DFT results

Fr2S2 (space group Immm) was studied in r2SCAN+SOC, where its spin splitting of the valence band equals 0.00 meV, its valence-band spin-splitting coefficient α equals 0.00 eV Å, its spin-splitting energy ΔE (CB) equals 0.00 meV and its CB spin-splitting coefficient α equals 0.00 eV Å.

Within DFT-r2SCAN, Ti₂NiPtGe₂ (space group Pm) is found to have a b-axis hole effective mass of 1.1 m0, an effective mass of holes in the a direction of 1.5 m0 and a mh* (⊥ ab plane) of 14 m0.